Calculated properties

[SOGGA] Mn2FeTaO6 (R3): largest spin moment on one atom = 4.350 μB
[GAM] RbTiSe2 (C2/c), (001) surface, 5.5 Å film: largest spin moment on one atom = 0.919 μB
[MS-PBEl] rhombohedral lanthanum aluminate (R-3c), tungsten on the aluminum site (W_{Al}), 1-in-8 replacement (remark: doubtful: differences from other cells or methods may come from unequal k-meshes, smearings or other settings): largest spin moment on one atom = 1.944 μB
[DFT-r2SCAN] LuF3 (Pm-3m), Ba substituting for Lu, 1 in 8: largest spin moment on one atom = 0.118 μB